{"compound": "orthorhombic La3ScTe4", "space_group": "Cmmm", "method": "r2SCAN+rVV10", "CIELAB lightness L*": 48, "a* (CIELAB colour)": 12, "b* coordinate in CIELAB colour space": 3, "CIELAB chroma": 12}
{"compound": "HfTa2N", "space_group": "P4/nmm", "method": "r2SCAN", "CIELAB lightness L*": 77, "a* (CIELAB colour)": 6, "b* coordinate in CIELAB colour space": 3, "CIELAB chroma": 7}
{"compound": "rhombohedral Au3Mg4", "space_group": "R-3m", "method": "r2SCAN", "CIELAB lightness L*": 88, "a* (CIELAB colour)": 0.00, "b* coordinate in CIELAB colour space": -1, "CIELAB chroma": 1}
{"compound": "SrCoGe2", "space_group": "R-3m", "method": "r2SCAN", "CIELAB lightness L*": 70, "a* (CIELAB colour)": 2, "b* coordinate in CIELAB colour space": 8, "CIELAB chroma": 9}
{"compound": "cubic AsCo2Mn", "space_group": "Fm-3m", "method": "r2SCAN", "CIELAB lightness L*": 75, "a* (CIELAB colour)": -4, "b* coordinate in CIELAB colour space": -6, "CIELAB chroma": 8}
{"compound": "Zr9Mo4Co", "space_group": "P63/mmc", "method": "r2SCAN", "CIELAB lightness L*": 82, "a* (CIELAB colour)": 0.00, "b* coordinate in CIELAB colour space": 2, "CIELAB chroma": 2}
{"compound": "orthorhombic Ag4FSe2", "space_group": "Cmcm", "method": "r2SCAN", "CIELAB lightness L*": 53, "a* (CIELAB colour)": 2, "b* coordinate in CIELAB colour space": -9, "CIELAB chroma": 9}
{"compound": "orthorhombic GeSe4Y5", "space_group": "Immm", "method": "r2SCAN", "CIELAB lightness L*": 58, "a* (CIELAB colour)": -4, "b* coordinate in CIELAB colour space": -1, "CIELAB chroma": 4}
{"compound": "Ni4AlSi2", "space_group": "P21/m", "method": "r2SCAN", "CIELAB lightness L*": 74, "a* (CIELAB colour)": 1, "b* coordinate in CIELAB colour space": 7, "CIELAB chroma": 7}
{"compound": "orthorhombic Al5MgY6", "space_group": "Cmmm", "method": "r2SCAN", "CIELAB lightness L*": 82, "a* (CIELAB colour)": 1, "b* coordinate in CIELAB colour space": 2, "CIELAB chroma": 2}
{"compound": "Ba3Pd4Al7", "space_group": "C2/m", "method": "r2SCAN", "CIELAB lightness L*": 74, "a* (CIELAB colour)": 5, "b* coordinate in CIELAB colour space": 7, "CIELAB chroma": 9}
{"compound": "hexagonal Li2Sb", "space_group": "P-62c", "method": "r2SCAN", "CIELAB lightness L*": 70, "a* (CIELAB colour)": 1, "b* coordinate in CIELAB colour space": 1, "CIELAB chroma": 2}
{"compound": "orthorhombic CuLiZn6", "space_group": "Pmm2", "method": "r2SCAN", "CIELAB lightness L*": 83, "a* (CIELAB colour)": -5, "b* coordinate in CIELAB colour space": -8, "CIELAB chroma": 10}
{"compound": "LaHfNi2Si2", "space_group": "P-3m1", "method": "r2SCAN", "CIELAB lightness L*": 72, "a* (CIELAB colour)": 2, "b* coordinate in CIELAB colour space": -1, "CIELAB chroma": 2}
{"compound": "cubic In7La", "space_group": "Fm-3m", "method": "r2SCAN", "CIELAB lightness L*": 92, "a* (CIELAB colour)": 0.00, "b* coordinate in CIELAB colour space": 4, "CIELAB chroma": 4}
{"compound": "monoclinic B3Rh6Si", "space_group": "P2_1/m", "method": "r2SCAN", "CIELAB lightness L*": 74, "a* (CIELAB colour)": 3, "b* coordinate in CIELAB colour space": 6, "CIELAB chroma": 7}